Computed values

crystal	space group	system	functional	remark	result
ordered CuGa0.5Al1.5	No. 115	neutral Al vacancy (VAl) (site 2 of 3), relative to the pure elements, supercell of 48 atoms	hybrid DFT (HSE06)	doubtful: it includes the strain energy of another functional's geometry	E_f 2.12 eV
Mn2GeI6	-	neutral Mn-on-Ge antisite in a sheet, 36-atom cell	r2SCAN+rVV10	not the ground state	IP 6.13 eV